First-principles data

compound	space group	system	method	remark	surface energy γ [J m⁻²]	measured
In3Ga2P3As2	R3m	(11-20) surface, 8.2 Å film	MACE-MPA-0 (machine-learned potential)	-	0.50	-
NiFe₅	Cmmm	(1 0 0) slab, 6.0 Å slab	MACE-MPA-0 (machine-learned potential)	-	2.31	-
MgAg	Pm-3m	(110) surface, 9.1 Å film	revPBE	-	0.88	-
rhombohedral aluminum carbide	R3̄m	(101̄1) slab, 8.7 Å slab	PBE	-	1.46	-
alpha-iron	-	(1 1 0) slab, 17.7 Å slab	MACE-MPA-0 (machine-learned potential)	-	2.33	Fe (bcc, Im-3m): mean surface energy = 2.1 J/m²
AlBN2	P3m1	(11-20) surface, 4.3 Å film	vdW-DF	doubtful: it includes the strain energy of another functional's geometry	1.65	-
Pt₂GeSi	Pmn2₁	(1 0 0) slab, 7.3 Å slab	PBEsol	-	1.52	-
V₂YLaO₈	I4̄m2	(1 0 0) slab, 3.6 Å slab	PBE	doubtful: it includes the strain energy of another functional's geometry	0.51	-
PtIr	R3̄m	(101̄0) slab, 6.3 Å slab	LDA	-	2.63	-
Cd₂MgSeTe₂	P3m1	(112̄0) slab, 6.7 Å slab	PBEsol	-	0.33	-
NbYSi₄	Amm2	(0 1 0) slab, 5.5 Å slab	PET-OMAD-S (machine-learned potential)	-	1.77	-
rock salt lead telluride	-	(1 1 0) slab, 9.3 Å slab	PET-OMat-S (machine-learned potential)	-	0.19	-